r²SCAN with semicore states gives an O atom (bonded to 4 Zn at 1.92 to 2.17 Å) in indium zinc oxide (amorphous, 1 In per 5 Zn) (defect-free, melt-quenched sample 4) (remark: such values missed their lab check; a learned potential made the glass) a C_Q (e²qQ/h) of ¹⁷O of 1.02 MHz.